Formula; Case; Method; Remark; Result
Sc adatom on Al/Sc-terminated C15 Al2Sc(110); non-reconstructed surface, lowest-γ termination; PBEsol; "the same calculation in r2SCAN missed its lab check on pure metals' adatoms; its lowest form is Sc on Al's site plus Al adatom; no saddle was resolved above the path's highest minimum; the saddle point is unconfirmed; uses lower magnetic states in which it wasn't relaxed; this ideal face wouldn't be stable in equilibrium"; "Em (∥ [-110]) 1.78 eV; activation energy Q for [-110] diffusion, formation plus migration, at exact stoichiometry and 300 °C 2.47 eV; transition-state energy above the lowest-lying metastable state on the migration path along [-110] 1.40 eV"
amorphous In-Ga-Zn oxide (In:Ga:Zn = 5:1:3); O atom (neighbours Ga at 1.89 Å (which has 4 O), Zn at 2.10 Å (4 O), In at 2.24 Å (6 O), In at 2.27 Å (6 O)), defect-free, quenched sample 3, 1 eV broadening, energy scale calibrated to ZnO's measured peak; r²SCAN with a full core hole; "such values missed their lab check; a learned potential made the glass"; "O K-edge XANES onset energy at σ = 0.25 Mb 532.02 eV; center of mass of the O K-edge XAS spectrum between 528 and 548 eV 538.21 eV; energy position of peak 1 of 2 in the O K-edge X-ray absorption near-edge structure 534.7 eV; E_peak (O K-edge XAS, 2nd of 2 peaks) 538.4 eV"
near-interface oxygen vacancy in a-Al2O3/a-InGaZn4O7; 0.4 Å from interface 2 in a-Al2O3, coordinated by 2 Al and 1 In; HSE06; "one site in one model; one charge is only metastable; a nearby site is lower; a lower state of another sort isn't counted; includes a wider rearrangement of the stack; not converged with the cell's size; an unsure charge correction; a lower structure may be missing; this method missed its lab check"; "(+2/0) charge transition level above the a-Al2O3 VBM 3.15 eV; thermodynamic transition level (+2/0), energy below the conduction band minimum of amorphous Al2O3 2.29 eV"
clean tungsten (110) surface; "reaction HfCp2Me2 → Hf(C5H5)2Me* + Me* (HfCp2Me2 = bis(cyclopentadienyl)dimethylhafnium) at a full inhibitor layer of trimethoxy(propyl)silane (bound by Si(nPr)(OMe)3 → SiC5H13O2* + CH2O* + ½ H2; 2.0 per nm²), slab cell with a surface area of 1.48 nm²"; rev-vdW-DF2//r²SCAN+rVV10; "not checked against measurements; a product has no bond to the surface, and might desorb; the inhibitors move aside, over an unknown barrier"; ΔE_rxn (separated reactants → adsorbed products) 0.05 eV
Si0.5Ge0.5(100)-(2×1), with one Cl on each dimer atom; "etch step (*Si)SiCl3 → *SiCl + SiCl2(g) (SiCl2 leaving; once the site has reacted with 2 HCl), 1.22 nm² cell"; ωB97M-V//r²SCAN+rVV10; "not checked against measurements; includes the strain of a crowded layer; one random arrangement of the alloy"; energy of reaction to the adsorbed products, desorption energy not included 1.09 eV
HNEtMe adsorbed on bare Ge(100), with buckled dimers (p(2×2)); associative (non-dissociative) adsorption at 0.78 nm⁻²; r²SCAN+rVV10; -; "surface deformation energy 0.14 eV; adsorbate strain energy (distortion/interaction analysis) 0.11 eV; interaction energy of the deformed adsorbate and surface -1.91 eV; nonlocal correlation contribution to the adsorption energy (dispersion) -0.32 eV"
Si/Ce co-doped tetragonal ZrO2 (P42/nmc) with 6.25% Si and 6.25% Ce on the cation sites; zero pressure, one Zr28Si2Ce2O64 SQS; LDA; "the same calculation in r2SCAN+rVV10 missed its lab check; the cell is held, and may deform if free"; "⟨ε^S⟩, static relative permittivity 31.4; smallest principal component of the clamped static dielectric tensor 30.2; intermediate principal static κ at fixed strain 30.4; maximum principal static dielectric constant, strain-clamped 33.7"
the reaction AlH(Me-amd)* → Al(Me-amd)* + H* on Al-terminated θ-CuAl2(001); Me-amd: N,N'-dimethylacetamidinate; optB88-vdW//rev-vdW-DF2; this method puts whole depositions too far uphill; ΔE of reaction with adsorbates at infinite separation 0.33 eV